Simulation summary

scalar-relativistic ωB97M-V gives a pair of neutral Cu and Hf atoms in vacuum (head-on impact, CM-frame energies, lowest electronic state obtained) (remark: not checked against measurements; lacks spin-orbit coupling, which matters here) a distance of closest approach at 1 eV of 1.915 Å, a distance of closest approach at 3 eV of 1.779 Å, a distance of closest approach at 10 eV of 1.551 Å, a distance of closest approach at 30 eV of 1.321 Å and a distance of closest approach at 100 eV of 1.072 Å.

scalar-relativistic Hartree-Fock predicts that a pair of neutral V and Zr atoms in vacuum (head-on impact, CM-frame energies, lowest electronic state obtained) (remark: not checked against measurements) has a distance of closest approach at 3000 eV of 0.3979 Å.

scalar-relativistic PBE0 gives an isolated pair of neutral Nb and I atoms (lowest electronic state found, head-on collision, by centre-of-mass energy) (remark: not checked against measurements) a distance of closest approach at 1000 eV of 0.707 Å and a distance of closest approach at 3000 eV of 0.506 Å.

scalar-relativistic Hartree-Fock gives an isolated pair of neutral He and Bi atoms (lowest electronic state found, head-on collision, by centre-of-mass energy) (remark: not checked against measurements) a distance of closest approach at 1000 eV of 0.3158 Å and a distance of closest approach at 3000 eV of 0.1904 Å.

scalar-relativistic CCSD(T) predicts that a pair of neutral Ti and Ta atoms in vacuum (head-on impact, CM-frame energies, lowest electronic state obtained) (remark: not checked against measurements; lacks spin-orbit coupling, which matters here; less sure, as one determinant describes the pair poorly) has a distance of closest approach at 1 eV of 1.677 Å and a distance of closest approach at 3 eV of 1.604 Å.

scalar-relativistic CCSD(T) gives a pair of neutral Ga and Mo atoms in vacuum (head-on impact, CM-frame energies, lowest electronic state obtained) (remark: not checked against measurements) a distance of closest approach at 1000 eV of 0.613 Å.

scalar-relativistic LDA predicts that a pair of neutral Li and Ge atoms in vacuum (head-on impact, CM-frame energies, lowest electronic state obtained) (remark: not checked against measurements) has a distance of closest approach at 1000 eV of 0.2716 Å and a distance of closest approach at 3000 eV of 0.1615 Å.

scalar-relativistic MP2 gives a pair of neutral Co and Ru atoms in vacuum (head-on impact, CM-frame energies, lowest electronic state obtained) (remark: not checked against measurements) a distance of closest approach at 1000 eV of 0.601 Å and a distance of closest approach at 3000 eV of 0.4253 Å.

scalar-relativistic MP2 predicts that an isolated pair of neutral Ar and Ta atoms (lowest electronic state found, head-on collision, by centre-of-mass energy) (remark: not checked against measurements) has a distance of closest approach at 300 eV of 0.832 Å, a distance of closest approach at 1000 eV of 0.594 Å and a distance of closest approach at 3000 eV of 0.4221 Å.

scalar-relativistic MP2 predicts that an isolated pair of neutral H and Ne atoms (lowest electronic state found, head-on collision, by centre-of-mass energy) (remark: not checked against measurements) has a distance of closest approach at 1 eV of 1.449 Å, a distance of closest approach at 3 eV of 1.070 Å, a distance of closest approach at 10 eV of 0.671 Å, a distance of closest approach at 30 eV of 0.4734 Å, a distance of closest approach at 100 eV of 0.3112 Å and a distance of closest approach at 300 eV of 0.1886 Å.

scalar-relativistic LDA predicts that an isolated pair of neutral Ni and Kr atoms (lowest electronic state found, head-on collision, by centre-of-mass energy) (remark: not checked against measurements) has a distance of closest approach at 1000 eV of 0.581 Å and a distance of closest approach at 3000 eV of 0.4036 Å.

scalar-relativistic ωB97M-V gives an isolated pair of neutral Te and Pb atoms (lowest electronic state found, head-on collision, by centre-of-mass energy) (remark: not checked against measurements) a distance of closest approach at 300 eV of 1.049 Å, a distance of closest approach at 1000 eV of 0.786 Å and a distance of closest approach at 3000 eV of 0.576 Å.

scalar-relativistic PBE0 gives an isolated pair of neutral C and Mg atoms (lowest electronic state found, head-on collision, by centre-of-mass energy) (remark: not checked against measurements) a distance of closest approach at 1000 eV of 0.2703 Å and a distance of closest approach at 3000 eV of 0.1469 Å.

scalar-relativistic ωB97M-V predicts that a pair of neutral Rb and Ir atoms in vacuum (head-on impact, CM-frame energies, lowest electronic state obtained) (remark: not checked against measurements; lacks spin-orbit coupling, which matters here) has a distance of closest approach at 1 eV of 1.999 Å, a distance of closest approach at 3 eV of 1.852 Å, a distance of closest approach at 10 eV of 1.647 Å, a distance of closest approach at 30 eV of 1.433 Å and a distance of closest approach at 100 eV of 1.176 Å.

scalar-relativistic ωB97M-V predicts that a pair of neutral V and Pt atoms in vacuum (head-on impact, CM-frame energies, lowest electronic state obtained) (remark: not checked against measurements) has a distance of closest approach at 300 eV of 0.856 Å, a distance of closest approach at 1000 eV of 0.640 Å and a distance of closest approach at 3000 eV of 0.4589 Å.

scalar-relativistic MP2 gives a pair of neutral Mn and Hf atoms in vacuum (head-on impact, CM-frame energies, lowest electronic state obtained) (remark: not checked against measurements; lacks spin-orbit coupling, which matters here) a distance of closest approach at 100 eV of 1.025 Å.

scalar-relativistic Hartree-Fock predicts that a pair of neutral P and In atoms in vacuum (head-on impact, CM-frame energies, lowest electronic state obtained) (remark: not checked against measurements) has a distance of closest approach at 1 eV of 2.054 Å, a distance of closest approach at 3 eV of 1.892 Å, a distance of closest approach at 10 eV of 1.621 Å, a distance of closest approach at 30 eV of 1.334 Å, a distance of closest approach at 100 eV of 1.032 Å and a distance of closest approach at 300 eV of 0.799 Å.

scalar-relativistic MP2 gives a pair of neutral Ba and Tl atoms in vacuum (head-on impact, CM-frame energies, lowest electronic state obtained) (remark: not checked against measurements) a distance of closest approach at 300 eV of 1.055 Å, a distance of closest approach at 1000 eV of 0.791 Å and a distance of closest approach at 3000 eV of 0.580 Å.

scalar-relativistic r²SCAN gives a pair of neutral Si and Fe atoms in vacuum (head-on impact, CM-frame energies, lowest electronic state obtained) (remark: not checked against measurements) a distance of closest approach at 1000 eV of 0.4497 Å and a distance of closest approach at 3000 eV of 0.2974 Å.

scalar-relativistic r²SCAN predicts that a pair of neutral Rh and Hf atoms in vacuum (head-on impact, CM-frame energies, lowest electronic state obtained) (remark: not checked against measurements; lacks spin-orbit coupling, which matters here) has a distance of closest approach at 1 eV of 1.657 Å, a distance of closest approach at 3 eV of 1.616 Å, a distance of closest approach at 10 eV of 1.514 Å, a distance of closest approach at 30 eV of 1.362 Å and a distance of closest approach at 100 eV of 1.146 Å.

scalar-relativistic Hartree-Fock predicts that a pair of neutral Ca and Sn atoms in vacuum (head-on impact, CM-frame energies, lowest electronic state obtained) (remark: not checked against measurements) has a distance of closest approach at 1000 eV of 0.604 Å and a distance of closest approach at 3000 eV of 0.411 Å.

scalar-relativistic Hartree-Fock gives a pair of neutral Sc and Sb atoms in vacuum (head-on impact, CM-frame energies, lowest electronic state obtained) (remark: not checked against measurements) a distance of closest approach at 1000 eV of 0.609 Å and a distance of closest approach at 3000 eV of 0.4183 Å.

scalar-relativistic ωB97M-V gives a pair of neutral Li and Bi atoms in vacuum (head-on impact, CM-frame energies, lowest electronic state obtained) (remark: not checked against measurements; lacks spin-orbit coupling, which matters here) a distance of closest approach at 1 eV of 1.874 Å, a distance of closest approach at 3 eV of 1.697 Å, a distance of closest approach at 10 eV of 1.377 Å, a distance of closest approach at 30 eV of 1.087 Å and a distance of closest approach at 100 eV of 0.806 Å.

scalar-relativistic CCSD(T) gives an isolated pair of neutral Nb and Pd atoms (lowest electronic state found, head-on collision, by centre-of-mass energy) (remark: not checked against measurements; less sure, as one determinant describes the pair poorly) a distance of closest approach at 100 eV of 1.132 Å and a distance of closest approach at 1000 eV of 0.685 Å.